We ran optPBE-vdW on Cu₄Ge₂SeSTe₄ (Cm, no. 8) (remark: doubtful: it includes the strain energy of another functional's geometry) and found that its mixing enthalpy with respect to Imm2 Cu₂GeSeTe₂ and Imm2 Cu₂GeSTe₂ is 1.192 meV atom⁻¹.